At the LDA level, a sheet of MgCdI4 in C2/m (1 layer) (remark: doubtful: it includes the strain energy of another functional's geometry) shows a formation enthalpy of -1.1 eV atom⁻¹.